Computed values

## Rh3AsP (I212121)
optPBE-vdW results
remark: doubtful: the cell and its end members may not have kept one structure
energy of mixing from Rh3P2 and Rh3As2 in the P-4m2 structure: 1.314 meV/atom